Computed values

GGA-PBEsol gives Ba2Zn2SiIn (space group P-6m2) a volume per atom of 29 Å³/atom.
r2SCAN+D3(BJ) predicts that ordered CuSn0.5Ge0.5O3 (space group Pmm2, No. 25) (remark: not the ground state; doubtful: two programs disagree under rVV10) has a unit cell dimension b of 7.846 Å and a cell length c of 4.982 Å.
r²SCAN predicts that NbRuSi (space group P-6m2, No. 187) (biaxial ε_∥ = +3%, (10-10) plane) has a volume per atom of 15 Å³/atom.
mBEEF predicts that MgCdSi2As4 (space group I-4) has a calculated energy gap of 1.8 eV.
LDA predicts that IrPdNi2Ge2 (space group P4mm, No. 99) has a ΔE_f of -0.4 eV/atom.
r²SCAN gives VCu4 (space group C2/m, No. 12) (remark: not the ground state) a polycrystalline longitudinal elastic wave velocity v_l of 5.147 km s⁻¹, a v_t (polycrystal) of 2.550 km s⁻¹ and a θ_D from elastic constants of 371.2 K.
B3LYP gives ordered MgSn0.5Ge0.5N2 (space group I-4, No. 82) a lowest zone-center optical phonon frequency (negative if imaginary) of 208.6 cm-1.
GGA-PBEsol predicts that ZrAlC (space group P4/nmm) has an electronic DOS in a window of about ±0.2 eV centered on the Fermi energy of 0.327 states/eV per atom, a Drude plasma energy ħω_p averaged over directions of 5.920 eV, a ħω_p,ab of 6.373 eV, a bare c-axis plasma frequency ω_p,c of 4.888 eV, a ρ_0λ averaged over transport directions of 11.13 10⁻¹⁶ Ω m² and a basal-plane ρλ of 9.796 10⁻¹⁶ Ω m².
GGA-PBEsol predicts that ZrPd6Pt2 (space group Immm) has a bulk modulus of 216 GPa.
MACE-MPA-0 (machine-learned potential) gives Pd5Pt (space group P4/mmm, No. 123) (remark: without LO-TO splitting) an ω_max(Γ) of 196 cm-1.
PET-MAD-S 1.6 (machine-learned potential) gives TiTa2Mo (space group P4/mmm, No. 123) an elastic stiffness coefficient c44 of 66.32 GPa, a VRH Poisson's ratio of 0.324, a polycrystalline longitudinal elastic wave velocity v_l of 4.262 km s⁻¹, a v_t (polycrystal) of 2.177 km s⁻¹ and a θ_D from elastic constants of 280.5 K.
r2SCAN+SOC predicts that Mg2TaPt3 (space group P4/mmm, No. 123) has a volume per atom of 16 Å³/atom.